First-principles data

Q: What does r2SCAN meta-GGA give for cubic KHgBr3 [Pm-3m]?
A: The volume is 34 Å³ per atom.

Task: estimate the r²SCAN+D3(BJ) result for RuBi4Br2 [I4/m] (+3% biaxial strain in the (110) plane, other dimensions held).
Answer: mean electron effective mass 0.79 electron masses

Task: estimate the LAK result for monoclinic TiGeSi2O8 [Pm].
Answer: hole mass (harmonic mean over directions) 1.532 m_e

Q: What does r²SCAN+D3(BJ) give for monoclinic Al2TeS4 [C2/m]?
A: The mean electron effective mass is 0.43 electron masses.

Task: estimate the PBEsol+DMFT result for tetragonal Fe4MnGa5 [P4/mmm].
Answer: largest lasting moment of a d shell in the paramagnet 2.311 μB and largest instantaneous moment of a d shell 2.809 μB

Task: estimate the PET-OMat-S (machine-learned potential) result for monoclinic Hf2FeSi2 [C2/m].
Answer: bulk modulus 170 GPa

Q: What does PET-MAD-S 1.6 (machine-learned potential) give for tetragonal Ti8AgPdZn2 [I4/mmm] (+0.5% uniaxial strain along [001]) (remark: doubtful: it relaxed to a cell whose proportions differ from the given one's by over 8%)?
A: The volume is 16 Å³ per atom.

Q: What does HSE06 hybrid DFT give for orthorhombic Mg2ZnTe3 [Immm] (remark: doubtful: it includes the strain energy of another functional's geometry)?
A: The formation energy is -0.7 eV per atom.

Q: What does DFT-LDA give for tetragonal WAl8 [I4/mmm] (-1% biaxial strain in the (001) plane)?
A: The density of states within about 0.2 eV of the Fermi level is 0.488 states/eV per atom, the energy relative to the unstrained cell is 1.775 meV/atom and the mean in-plane stress, positive in tension is -1.877 GPa.

Q: What does r2SCAN meta-GGA give for rhombohedral YGaN2 [R-3m]?
A: The hole mass (harmonic mean over directions) is 0.735 m_e.

Q: What does r2SCAN meta-GGA give for hexagonal RbBeP [P6_3/mmc]?
A: The formation energy is -0.5 eV per atom.

Task: estimate the DFT (PBEsol) result for cubic TaGaF3 [Pm-3m] (remark: doubtful: a missing or small moment may come from starting with too little spin, or none).
Answer: formation energy -1.4 eV per atom

Q: What does HSE06 hybrid DFT give for NiAgCu5 [R3m] (+2% biaxial strain in the (0001) plane)?
A: The computed band gap is 0.0 eV.

Task: estimate the PET-OMat-S (machine-learned potential) result for monoclinic BaCaSr2Zn2Bi4 [Cm] (+3% biaxial strain in the (001) plane, other dimensions held).
Answer: energy relative to the unstrained cell 13.85 meV/atom and mean in-plane stress, positive in tension 1.973 GPa

Task: estimate the HSE06 hybrid DFT result for tetragonal TaW4Cr4 [I4/mmm] (-1% biaxial strain in the (001) plane).
Answer: computed band gap 0.0 eV

Q: What does vdW-DF-cx give for monoclinic TiSn3S4Se4 [Pm] (remark: doubtful: it includes the strain energy of another functional's geometry)?
A: The formation energy is -0.7 eV per atom.